Formula  System  Method  Remark  Result
Mg-substituted polar orthorhombic ZrO2 with Mg on 3.12% of cation sites and 1.56% of the O sites vacant to compensate it  (001) film with εxx = εyy = -1% in the film plane, one quasirandom Zr31MgO63 supercell, monodomain, index 1 for the long axis, index 3 for the polarization direction relative to fluorite  r2SCAN meta-GGA  not checked against measurements  piezoelectric coefficient e33 -0.94 C m⁻²; piezoelectric coefficient e31 -1.20 C m⁻²; piezoelectric coefficient e32 -1.79 C m⁻²; piezoelectric coefficient e15 -0.17 C m⁻²; piezoelectric coefficient e24 0.78 C m⁻²
Ce-doped polar orthorhombic HfO2 (Pca2₁) with Ce on 6.25% of cation sites  (111) film with εxx = εyy = -3% in the film plane, one quasirandom Hf30Ce2O64 supercell, monodomain, index 1 for the long axis, index 3 for the polarization direction relative to fluorite  r2SCAN meta-GGA  not checked against measurements  piezoelectric coefficient e33 -1.87 C m⁻²; piezoelectric coefficient e31 -1.31 C m⁻²; piezoelectric coefficient e32 -1.60 C m⁻²; piezoelectric coefficient e15 -0.11 C m⁻²; piezoelectric coefficient e24 0.78 C m⁻²
w-BeO:Zn with Zn at 33.3% of cation sites  zero stress, one Be32Zn16O48 special quasirandom structure (SQS), single-domain  r²SCAN+rVV10  not checked against measurements  piezoelectric coefficient e33 0.68 C m⁻²; piezoelectric coefficient e31 -0.39 C m⁻²; piezoelectric coefficient e15 -0.25 C m⁻²; thin-film piezoelectric stress constant e31,f (clamped) -0.61 C m⁻²
wurtzite AlN with Ca on 16.7% of the cation sites and Hf on 16.7% of the cation sites  (0001) film at +3% biaxial strain, one quasi-random Al32Ca8Hf8N48 cell, single domain  DFT-LDA  not checked against measurements  piezoelectric coefficient e33 2.95 C m⁻²; piezoelectric coefficient e31 -0.56 C m⁻²; piezoelectric coefficient e15 -0.14 C m⁻²; thin-film piezoelectric stress constant e31,f (clamped) -2.78 C m⁻²
w-GaN:Lu with Lu at 8.33% of cation sites  (0001) film, -2% epitaxial strain, one Ga44Lu4N48 SQS supercell, single-domain state  r2SCAN meta-GGA  not checked against measurements  piezoelectric coefficient e33 0.61 C m⁻²; piezoelectric coefficient e31 -0.59 C m⁻²; piezoelectric coefficient e15 -0.39 C m⁻²; thin-film piezoelectric stress constant e31,f (clamped) -0.78 C m⁻²
wz-AlN:Mg,Hf with 8.33% Mg and 8.33% Hf as percentages of all cation sites  (0001) film, 0% epitaxial strain, one Al40Mg4Hf4N48 SQS supercell, single-domain state  r²SCAN+rVV10  not checked against measurements  piezoelectric coefficient e33 1.91 C m⁻²; piezoelectric coefficient e31 -0.67 C m⁻²; piezoelectric coefficient e15 -0.31 C m⁻²; thin-film piezoelectric stress constant e31,f (clamped) -1.40 C m⁻²
Sn-doped polar orthorhombic HfO2 (Pca2₁) with Sn on 6.25% of cation sites  (111) film with εxx = εyy = +2% in the film plane, one quasirandom Hf30Sn2O64 supercell, monodomain, index 1 for the long axis, index 3 for the polarization direction relative to fluorite  DFT-LDA  not checked against measurements  piezoelectric coefficient e33 -1.77 C m⁻²; piezoelectric coefficient e31 -2.61 C m⁻²; piezoelectric coefficient e32 -1.75 C m⁻²; piezoelectric coefficient e15 -0.42 C m⁻²; piezoelectric coefficient e24 0.60 C m⁻²
cation-codoped polar orthorhombic ZrO2 containing Lu (3.12% of cation sites) and Ta (3.12% of cation sites)  zero stress, single Zr30LuTaO64 SQS, single domain, axis 1 ∥ long axis, axis 3 ∥ P (fluorite reference)  r²SCAN+rVV10  not checked against measurements  piezoelectric coefficient e33 -1.65 C m⁻²; piezoelectric coefficient e31 -1.75 C m⁻²; piezoelectric coefficient e32 -1.88 C m⁻²; piezoelectric coefficient e15 -0.26 C m⁻²; piezoelectric coefficient e24 0.74 C m⁻²
wz-AlN:Li,Si with 8.33% Li and 16.7% Si as percentages of all cation sites  zero stress, one Al36Si8Li4N48 special quasirandom structure (SQS), single-domain  DFT (PBEsol)  not checked against measurements  piezoelectric coefficient e33 1.46 C m⁻²; piezoelectric coefficient e31 -0.55 C m⁻²; piezoelectric coefficient e15 -0.32 C m⁻²; thin-film piezoelectric stress constant e31,f (clamped) -0.97 C m⁻²
w-GaN:La with La at 8.33% of cation sites  (0001) film, +1% epitaxial strain, one Ga44La4N48 SQS supercell, single-domain state  r²SCAN+rVV10  not checked against measurements  piezoelectric coefficient e33 1.04 C m⁻²; piezoelectric coefficient e31 -0.39 C m⁻²; piezoelectric coefficient e15 -0.32 C m⁻²; thin-film piezoelectric stress constant e31,f (clamped) -0.71 C m⁻²
w-AlN:Sc with Sc at 37.5% of cation sites  zero stress, one Al30Sc18N48 special quasirandom structure (SQS), single-domain  r²SCAN+rVV10  -  piezoelectric coefficient e33 2.60 C m⁻²; piezoelectric coefficient e31 -0.76 C m⁻²; piezoelectric coefficient e15 -0.24 C m⁻²; thin-film piezoelectric stress constant e31,f (clamped) -2.63 C m⁻²
wurtzite AlN with a La cation site fraction of 25% and every dopant column along c fully occupied  variable-cell relaxation to zero stress, Al36La12N48 supercell, single-domain state  r²SCAN+rVV10  not checked against measurements  piezoelectric coefficient e33 0.79 C m⁻²; piezoelectric coefficient e31 -0.39 C m⁻²; piezoelectric coefficient e15 -0.52 C m⁻²; thin-film piezoelectric stress constant e31,f (clamped) -0.58 C m⁻²
Lu-substituted polar orthorhombic ZrO2 with Lu on 6.25% of cation sites and 1.56% of the O sites vacant to compensate it  (111) film with εxx = εyy = +2% in the film plane, one quasirandom Zr30Lu2O63 supercell, monodomain, index 1 for the long axis, index 3 for the polarization direction relative to fluorite  DFT (PBEsol)  not checked against measurements  piezoelectric coefficient e33 -1.20 C m⁻²; piezoelectric coefficient e31 -1.92 C m⁻²; piezoelectric coefficient e32 -1.87 C m⁻²; piezoelectric coefficient e15 -0.28 C m⁻²; piezoelectric coefficient e24 0.84 C m⁻²
Ge-doped polar orthorhombic (Pca2_1) Hf0.5Zr0.5O2 with Ge on 3.12% of the cation sites and uncompensated vacancies on 1.56% of the O sites  zero stress, single Zr16Hf15GeO63 SQS, single domain, axis 1 ∥ long axis, axis 3 ∥ P (fluorite reference)  r²SCAN+rVV10  not checked against measurements  piezoelectric coefficient e33 -1.61 C m⁻²; piezoelectric coefficient e31 -1.64 C m⁻²; piezoelectric coefficient e32 -1.73 C m⁻²; piezoelectric coefficient e15 -0.42 C m⁻²; piezoelectric coefficient e24 0.67 C m⁻²
cation-codoped polar orthorhombic ZrO2 containing Sc (6.25% of cation sites) and Mo (3.12% of cation sites)  zero stress, single Zr29Sc2MoO64 SQS, single domain, axis 1 ∥ long axis, axis 3 ∥ P (fluorite reference)  r2SCAN meta-GGA  not checked against measurements  piezoelectric coefficient e33 -2.04 C m⁻²; piezoelectric coefficient e31 -3.08 C m⁻²; piezoelectric coefficient e32 -2.48 C m⁻²; piezoelectric coefficient e15 -0.42 C m⁻²; piezoelectric coefficient e24 0.68 C m⁻²
w-AlN:B with B at 16.7% of cation sites  (0001) film, +3% epitaxial strain, one Al40B8N48 SQS supercell, single-domain state  DFT-LDA  not checked against measurements  piezoelectric coefficient e33 2.37 C m⁻²; piezoelectric coefficient e31 -0.33 C m⁻²; piezoelectric coefficient e15 0.11 C m⁻²; thin-film piezoelectric stress constant e31,f (clamped) -1.26 C m⁻²
wurtzite Al0.75Sc0.25N in which Mg replaces 2.08% of the cations and O replaces 2.08% of the anions  zero stress, one Al35Sc12MgN47O special quasirandom structure (SQS), single-domain  r²SCAN+rVV10  not checked against measurements  piezoelectric coefficient e33 2.30 C m⁻²; piezoelectric coefficient e31 -0.74 C m⁻²; piezoelectric coefficient e15 -0.28 C m⁻²; thin-film piezoelectric stress constant e31,f (clamped) -1.98 C m⁻²
polar orthorhombic (Pca21) ZrO2 with Be on 3.12% of the cation sites and compensating vacancies on 1.56% of the O sites  stress-free, one quasi-random Zr31BeO63 cell, single domain, axis 1 the long one and 3 along the polarization as counted from fluorite  HSE06 hybrid DFT  not checked against measurements  piezoelectric coefficient e33 -2.31 C m⁻²; piezoelectric coefficient e31 -1.71 C m⁻²; piezoelectric coefficient e32 -2.38 C m⁻²; piezoelectric coefficient e15 0.13 C m⁻²; piezoelectric coefficient e24 0.70 C m⁻²
wurtzite AlN with B on 12.5% of the cation sites  stress-free, one quasi-random Al42B6N48 cell, single domain  r²SCAN+rVV10  not checked against measurements  piezoelectric coefficient e33 1.28 C m⁻²; piezoelectric coefficient e31 -0.49 C m⁻²; piezoelectric coefficient e15 -0.17 C m⁻²; thin-film piezoelectric stress constant e31,f (clamped) -0.85 C m⁻²
w-ZnO:Be with Be at 4.17% of cation sites  zero stress, one Zn46Be2O48 special quasirandom structure (SQS), single-domain  r2SCAN meta-GGA  not checked against measurements  piezoelectric coefficient e33 1.24 C m⁻²; piezoelectric coefficient e31 -0.63 C m⁻²; piezoelectric coefficient e15 -0.49 C m⁻²; thin-film piezoelectric stress constant e31,f (clamped) -1.24 C m⁻²
w-GaN:B with B at 4.17% of cation sites  (0001) film, 0% epitaxial strain, one Ga46B2N48 SQS supercell, single-domain state  DFT (PBEsol)  not checked against measurements  piezoelectric coefficient e33 0.71 C m⁻²; piezoelectric coefficient e31 -0.41 C m⁻²; piezoelectric coefficient e15 -0.27 C m⁻²; thin-film piezoelectric stress constant e31,f (clamped) -0.59 C m⁻²
Y-substituted polar orthorhombic ZrO2 with Y on 12.5% of cation sites and 3.12% of the O sites vacant to compensate it  (001) film with εxx = εyy = +2% in the film plane, one quasirandom Zr28Y4O62 supercell, monodomain, index 1 for the long axis, index 3 for the polarization direction relative to fluorite  r2SCAN meta-GGA  not checked against measurements; a more distorted form of the stress-free polar phase is lower  piezoelectric coefficient e33 -1.63 C m⁻²; piezoelectric coefficient e31 -2.31 C m⁻²; piezoelectric coefficient e32 -1.65 C m⁻²; piezoelectric coefficient e15 -0.35 C m⁻²; piezoelectric coefficient e24 0.54 C m⁻²
wurtzite-structure GaN with 12.5% cation-site occupancy by titanium and 4.17% charge-compensating metal-site vacancies  zero stress, one Ga40Ti6N48 special quasirandom structure (SQS), single-domain  r²SCAN+rVV10  not checked against measurements  piezoelectric coefficient e33 0.98 C m⁻²; piezoelectric coefficient e31 -0.34 C m⁻²; piezoelectric coefficient e15 -0.25 C m⁻²; thin-film piezoelectric stress constant e31,f (clamped) -0.65 C m⁻²
Sr-substituted polar orthorhombic HfO2 with Sr on 6.25% of cation sites and 3.12% of the O sites vacant to compensate it  (111) film with εxx = εyy = +2% in the film plane, one quasirandom Hf30Sr2O62 supercell, monodomain, index 1 for the long axis, index 3 for the polarization direction relative to fluorite  r²SCAN+rVV10  not checked against measurements; the polar phase is strongly distorted  piezoelectric coefficient e33 -1.05 C m⁻²; piezoelectric coefficient e31 -1.52 C m⁻²; piezoelectric coefficient e32 -1.89 C m⁻²; piezoelectric coefficient e15 -0.17 C m⁻²; piezoelectric coefficient e24 0.44 C m⁻²